Computed values

Task: estimate the r²SCAN result for KMnTe$_2$ (I$\bar{4}$m2, tetragonal).
Answer: bulk modulus 23 GPa

Q: What does r²SCAN give for SmNiSi$_3$ (Cmmm, orthorhombic)?
A: The bulk modulus is 125 GPa.

Task: estimate the GGA-PBEsol result for Tc2Al (I4/mmm).
Answer: bulk modulus 245 GPa

Task: estimate the r2SCAN+rVV10 result for Mg3ZnO4 (Pm-3m).
Answer: bulk modulus 177 GPa

Task: estimate the r²SCAN result for Pd$_3$Sn$_4$ (C2/m, monoclinic).
Answer: bulk modulus 104 GPa

Task: estimate the r²SCAN result for La$_2$Pt$_4$Al$_3$ (Cmce, orthorhombic).
Answer: bulk modulus 124 GPa

Task: estimate the r²SCAN result for CuMg2AlSe4 (I-42m).
Answer: bulk modulus 58 GPa

Q: What does r²SCAN give for Ca4MgPb3 (I4/mcm)?
A: The bulk modulus is 36 GPa.

Q: What does GGA-PBEsol give for B20 RuGe?
A: The bulk modulus is 197 GPa.

Q: What does r²SCAN give for body-centered cubic vanadium?
A: The bulk modulus is 194 GPa.
When it is measured, the bulk modulus is 158 GPa.

Q: What does r²SCAN give for Pt2AlO6 (P42/mnm)?
A: The bulk modulus is 253 GPa.

Q: What does r2SCAN+U give for CaCu$_2$V$_2$O$_8$ (P2$_1$/c, monoclinic)?
A: The bulk modulus is 75 GPa.

Q: What does r2SCAN+rVV10 give for La$_3$SbN$_2$ (Pmmn, orthorhombic)?
A: The bulk modulus is 74 GPa.

Q: What does r2SCAN+rVV10 give for RbBiO$_2$ (C2/c, monoclinic)?
A: The bulk modulus is 32 GPa.

Q: What does r2SCAN+U give for CuMg$_2$V$_2$O$_8$ (P2$_1$/c, monoclinic)?
A: The bulk modulus is 113 GPa.

Q: What does r²SCAN give for TaWB (P4/mbm)?
A: The bulk modulus is 295 GPa.

Q: What does r²SCAN give for HgPb$_7$ (Fm$\bar{3}$m, cubic)?
A: The bulk modulus is 44 GPa.

Q: What does r²SCAN give for Au$_4$Tl$_2$Sb (P$\bar{1}$, triclinic)?
A: The bulk modulus is 52 GPa.

Q: What does r²SCAN give for RbGe$_3$As$_3$ (Pnma, orthorhombic)?
A: The bulk modulus is 15 GPa.

Q: What does r²SCAN give for RbCd$_4$Bi$_3$ (P4/mmm, tetragonal)?
A: The bulk modulus is 23 GPa.

Q: What does r²SCAN give for In$_2$HfS$_3$ (P2$_1$/m, monoclinic)?
A: The bulk modulus is 19 GPa.

Q: What does r²SCAN give for Zn$_2$SnSiN$_4$ (Pmn2$_1$, orthorhombic)?
A: The bulk modulus is 181 GPa.

Q: What does r2SCAN+rVV10 give for SrPtIn$_4$ (Cmcm, orthorhombic)?
A: The bulk modulus is 65 GPa.

Q: What does r²SCAN give for Ce$_6$PaO$_{12}$ (R$\bar{3}$, rhombohedral)?
A: The bulk modulus is 139 GPa.